Calculated properties

r²SCAN+rVV10 predicts that NaSnIrH₆ (space group P3m1) has an average electron effective mass of 0.66 mₑ.